BiCs3O (Cm, monoclinic), (010) surface by r²SCAN+rVV10 (remark: perhaps lowered by a distortion) → surface energy 0.29 J/m2